DFT results

Si(100)-(2×1), with one H on each dimer atom, band of the Si-H stretch of SiH bonded to three Si (one mode per cell) at the reacting site after the step Si-H* + HfBr4 → Si-HfBr3* + HBr, 1.2 nm² cell by PBEsol (remark: the product may have lower forms) -> harmonic frequency 2098 cm⁻¹
α-cristobalite SiO₂(101) with a single-silanol density of 4.9 nm⁻², band of the bend of OH bonded to Hf and Zr (the higher in wavenumber of 2 such; one mode per cell) at the reacting site after the step Hf-O-H* + ZrCl4 → Hf-O-ZrCl3* + HCl (earlier: HfCl4 binds at O-H and loses Cl as HCl, then H2O replaces the grafted group's Cl with OH, releasing HCl (three times)), slab model with a cell area of 1.6 nm² by PBEsol (remark: such values missed their lab check in r2SCAN+rVV10; the product may have lower forms) -> harmonic frequency 745 cm⁻¹